| crystal | space group | functional | result | experiment |
|---|---|---|---|---|
| ScMoO2 | C2/c | r²SCAN+U | shear modulus G 64 GPa; Young modulus 167 GPa | - |
| CuCdAlTe3 | Cm | r2SCAN meta-GGA | calculated lowest direct bandgap 0.95 eV | - |
| SrCuScTe3 | #63 | r2SCAN meta-GGA | total magnetic moment per atom 0.00 μB per atom | - |
| Ba2W3O10 | C2/m | r²SCAN+rVV10 | Λ at κ_cum/κL = 0.5 (r2SCAN phonon BTE, 300 K) 31.7 nm; relative weight of four-phonon processes in the scattering of heat-conducting phonons at 300 K (r2SCAN Boltzmann transport) 7.8 % | - |
| FeCo3Al2 | #164 | r²SCAN+rVV10 | heat of formation -0.41 eV/atom | - |
| AgMg2GaS4 | #121 | HSE06 hybrid DFT | calculated lowest direct bandgap 3.33 eV; density 3.31 g/cm³; energy relative to competing phases 5 meV/atom | - |
| Mg2CdZn2Se5 | Imm2 | r²SCAN+rVV10 | maximum acousto-optic figure of merit M2 for longitudinal waves 3.24 10⁻¹⁵ s³/kg; largest Brillouin scattering figure of merit n⁷p²/ρv 19.8 10⁻⁹ m² s/kg; pressure coefficient of the mean refractive index -1.38 10⁻³ per GPa; stress-optical constant C_max 22.1 per TPa | - |
| B-phase VO2 | - | r²SCAN+U | density 4.03 g/cm³; energy relative to competing phases 8 meV/atom; DOS at the Fermi level 0.25 per eV per atom | density 4.05 g/cm³ (VO2(B)) |